First-principles data

[a calculation of effective masses (r2SCAN on HSE06's structure, without spin-orbit coupling)] MgGaGeN₃ [P2₁]: average hole effective mass (r2SCAN) = 0.93 m_0, electron effective mass for density of states calculations = 0.24 m_0, lightest principal electron mass = 0.23 m_0, effective electron mass mn* in the direction of largest mass = 0.26 m_0, energy separation to the next conduction band at the CBM = 2.38 eV, hole DOS mass = 1.42 m_0